Computed values

- tetragonal Ta4VCo5 (No. 123): DFT (PBEsol) (remark: doubtful) electronic density of states near the Fermi level (within about 0.2 eV) 1.097 states/eV per atom, largest on-site spin moment 0.003 μ_B, spin polarisation in the vicinity of the Fermi level 5.83 %
- Ba4Pt (Pm-3m), -0.75% biaxial strain in the (001) plane: DFT (r2SCAN) electronic density of states near the Fermi level (within about 0.2 eV) 0.744 states/eV per atom, energy relative to the unstrained structure 0.623 meV atom⁻¹, mean in-plane stress σ∥ (positive = tensile) -0.272 GPa
- NbMn2Te6 (C2/m), +1.6% biaxial strain in the (010) plane: hybrid DFT (HSE06) electronic density of states near the Fermi level (within about 0.2 eV) 0.429 states/eV per atom, spin polarisation in the vicinity of the Fermi level 40.32 %, largest on-site spin moment 3.978 μ_B
- rhombohedral Zr3O (No. 167): hybrid DFT (HSE06) electronic density of states near the Fermi level (within about 0.2 eV) 0.256 states/eV per atom